Computed values

Within phonons alone in r2SCAN, at 300 K, PoTh [Pm$\bar{3}$m] is found to have an electron mean free path λ at 300 K (r2SCAN) of 24.6 nm.

Within r2SCAN+rVV10, CsHgI$_{3}$ [Pmm2] is found to have a crystal density of 5.55 g/cc, an energy relative to competing phases of 2 meV per atom and an E$_{coh}$ per atom of 2.11 eV/atom.

Within r²SCAN, Li2MgIn2 [P4/mbm] is found to have a magnetic moment of 0.0 μB per atom.

Within r2SCAN+rVV10, LiBa2CuAs2 [P-6m2] is found to have a CBM effective mass of 1.51 m0.

LiMgGaSn [P4mm] was studied in r²SCAN, where its V/N equals 20 Å3/atom.

Within r²SCAN, Ac$_{3}$Na$_{3}$S$_{4}$Se$_{2}$ [P$\bar{3}$m1] is found to have a crystal density of 5.04 g/cc, an energy relative to competing phases of 9 meV per atom and an E$_{coh}$ per atom of 4.63 eV/atom.

Within r2SCAN+rVV10, NSbTh [I4/mmm] is found to have a solar absorptance of a flat surface of 45 %, a −ε′/ε″ (633 nm) of 0.45 and a reflectance (633 nm) of 60 %.

Within r²SCAN, ZrAs2 [P4/nmm] is found to have a formation energy of -0.9 eV/atom.

S$_{4}$SnSr$_{2}$ [Ama2] was studied in DD-RSH-CAM with spin-orbit coupling, where its theoretical band gap equals 4.3 eV.

Cl$_{2}$F$_{2}$RbSc [P4/mmm] was studied in r²SCAN, where its Tr(κ$_{L}$)/3 of the isotopically pure material at 300 K (BTE, r2SCAN functional) equals 2.73 W/(m K) and its fractional four-phonon contribution to the inverse lifetime of heat-carrying phonons at 300 K from Boltzmann transport theory at the r2SCAN level equals 17 %.

MgPdSn [Pnma] was studied in r²SCAN, where its formation energy equals -0.5 eV/atom.

Within r²SCAN, AsTl [P$\bar{3}$m1] is found to have a formation energy of 0.1 eV/atom.

As$_{2}$Cu$_{2}$K [I4/mmm] was studied in GGA-PBEsol, where its ω$_{ln}$ equals 8.8 meV and its product λ⟨ω²⟩ of EPC constant and mean square phonon frequency equals 63 meV².

Within isotropic Eliashberg theory in PBEsol, CoSi$_{2}$Y [Cmcm] is found to have an isotropic Migdal–Eliashberg critical temperature of 1.0 K.

Within DD-r2SCANH with spin-orbit coupling, AlCaO$_{4}$Y [Cmcm] is found to have a DD-r2SCANH minimum direct gap minus fundamental gap of 0.00 eV.

Within r2SCAN+rVV10, Ba2C6As [R-3m] is found to have a formation energy of -0.4 eV/atom.